compound; system; functional; remark; isotropic 177Hf hyperfine splitting constant of the atom bearing the most spin density, in the +1 charge state [MHz]
an O vacancy near the interface of orthorhombic HfO2(100) on amorphous Al2O3; 2.1 Å into the orthorhombic HfO2 from interface 2, at a site bonded to 3 Hf; HSE06; "one site in one model; this method missed its lab check"; 347.5